Computed values

With LDA, we obtain for polar Pca2₁ ZrO$_{2}$ with cation-site fractions of 3.12% Ga and 3.12% Nb (cell relaxed to zero stress, single Zr$_{30}$GaNbO$_{64}$ SQS, all units switched together through Pbcm, oxygen penetrating the cation planes) (remark: the same calculation in r2SCAN+rVV10 missed its lab check; real films switch at far lower fields) an E$_{c}$,int from the path's maximum slope, forward direction of 13.0 MV/cm and an intrinsic switching field from the maximum slope of the energy path, backward of 12.7 MV/cm. With CCSD(T)//ωB97X-D3(BJ), we obtain for the gas-phase dissociative ionization e⁻ + Ga(allyl)Me2 → Ga(allyl)Me + CH3⁺ + 2 e⁻ (remark: not checked against measurements) a thermochemical threshold at 0 K of 13.03 eV. With BEEF-vdW on rescaled rev-vdW-DF2 geometries, we obtain for gallium incorporated at one Si lattice site 3.2 Å beneath the Mo$_{3}$Si(110) surface (Si-terminated) (remark: the same calculation in rev-vdW-DF2 missed its lab check on pure metals) a reaction energy of Ga-for-Si substitution by GaH$_{3}$ gas, with 3/2 H$_{2}$(g) and solid Si as by-products of -0.75 eV. With r2SCAN, we obtain for an In atom (bonded to 5 O; 3.20 Å from the defect) at an O vacancy holding one H (charge -1; as H on metal; the missing O was bonded to 3 In; nearest metals In at 2.1 Å, In at 2.4 Å, In at 2.5 Å, In at 3.2 Å and In at 3.6 Å) in In$_{2}$O$_{3}$ in the amorphous phase (remark: such values missed their lab check, which had only other elements; a learned potential made the glass; it may ionize in a larger cell; metals trap two of the electrons, and in HSE06 such forms are almost never as stable as charge +1; includes a lasting rearrangement of the glass; the sign means little, as η is near 1) a ¹¹⁵In NMR quadrupolar coupling parameter C_Q of 324 MHz and an EFG asymmetry parameter η of 0.91. Calculations on c-C(CH$_{2}$CH$_{3}$)CH$_{2}$CH$_{2}$CH$_{2}$CH$_{2}$CH/Ru(0001) with rev-vdW-DF2 (remark: this method missed its lab check) yield a ΔE$_{ads}$ (negative for stable adsorption) of -1.55 eV and a reaction energy of formation from gaseous CH$_{4}$ and gaseous H$_{2}$ of 4.79 eV. With PBEsol (partly with r2SCAN force constants) + T-matrix and Boltzmann transport, we obtain for Te on C's site in 4H-SiC [P63mc] (4H polytype, quasi-cubic (k) C site, neutral, averaged over directions) (remark: the same calculation in r2SCAN missed its lab check; from a small supercell, whose images affect the defect strongly) a phonon thermal conductivity at 300 K and a defect density of 1 × 10¹⁷ cm⁻³ of 419 W/mK, a 300 K lattice thermal conductivity at a defect density of 1E18 cm-3 of 385 W/mK, a phononic thermal conductivity at 300 K with 1 × 10¹⁹ defects per cubic centimetre of 281 W/mK and a lattice thermal conductivity (LTC) with 1 × 10^20 defects/cm^3 at T = 300 K of 125 W/mK. Calculations on Ti(NH)Br* → TiBr* + NH* on N/Ti-terminated TiN(100) with rev-vdW-DF2 (remark: this method puts whole depositions too far uphill) yield a reaction energy for separately adsorbed reactants and products of 2.47 eV. Calculations on the reaction In (second layer) + Si (top layer) → In (top layer) + Si (second layer) (direct exchange between the top two layers; the two bonded atoms swap places directly, with no adatom or vacancy to help) on adsorbate-free Si(001)-(2×1) strained biaxially by −1.5% in the surface plane (2.29 nm² slab cell) with r2SCAN+rVV10 (remark: not checked against measurements; its electronic state is in doubt; the surface rearranged as it relaxed) yield a reaction energy of -0.70 eV.